Computed values

[B2GP-PLYP-D3(BJ)//ωB97X-D3(BJ)] gas-phase ion-pair formation e⁻ + Ir(dmae) → Ir⁻ + dmae⁺ (rearranged) + e⁻, dmae: 2-dimethylaminoethoxo (remark: not checked against measurements): thermochemical threshold energy at 0 K = 6.87 eV